Computed values

[HLE17] V₂TaN (C2/m): mean density of states in a window of roughly ±0.2 eV centred on E_F = 0.680 states/eV per atom, mean magnitude of the group velocity on the Fermi surface = 2.877 10⁵ m/s
[r²SCAN] AlZn₂Cu₅ (I4/mmm): mean density of states in a window of roughly ±0.2 eV centred on E_F = 0.260 states/eV per atom
[GGA-PBEsol] Nb₂ZrC₃(010) surface (Immm), slab thickness = 4.5 Å: mean density of states in a window of roughly ±0.2 eV centred on E_F = 0.408 states/eV per atom
[DFT-LDA] AlRh₂Mg₂(100) surface (P4/mbm), slab thickness = 6.3 Å: mean density of states in a window of roughly ±0.2 eV centred on E_F = 0.476 states/eV per atom
[r²SCAN] titanium monoselenide (TiSe) (Pnma), (110) facet, slab thickness = 6.0 Å: mean density of states in a window of roughly ±0.2 eV centred on E_F = 0.687 states/eV per atom
[N12] ZnCo₂Y₂(100) surface (Immm), slab thickness = 8.1 Å: mean density of states in a window of roughly ±0.2 eV centred on E_F = 0.910 states/eV per atom
[HSE] CoTiP(010) surface (Pnma), slab thickness = 5.3 Å: mean density of states in a window of roughly ±0.2 eV centred on E_F = 0.413 states/eV per atom
[HSE] Zr5Te4 (I4/m), (101) surface, 14.3 Å film: mean density of states in a window of roughly ±0.2 eV centred on E_F = 0.506 states/eV per atom
[HSEsol+SOC] CuPdYLa(110) surface (F4̄3m), slab thickness = 7.5 Å (remark: doubtful): mean density of states in a window of roughly ±0.2 eV centred on E_F = 0.618 states/eV per atom
[HSE] GaZnAg₂Sc₄(112̄0) surface (R3̄m), slab thickness = 7.1 Å: mean density of states in a window of roughly ±0.2 eV centred on E_F = 0.670 states/eV per atom
[HSE] Al₂Pd, (110) film, ≈15-Å-thick layer: mean density of states in a window of roughly ±0.2 eV centred on E_F = 0.324 states/eV per atom
[r²SCAN] Ga₄CuCo₅ (P4/mmm) (remark: doubtful): mean density of states in a window of roughly ±0.2 eV centred on E_F = 0.597 states/eV per atom, spin polarization P close to the Fermi level = -48.31 %, largest atomic spin magnetic moment = 1.234 μ_B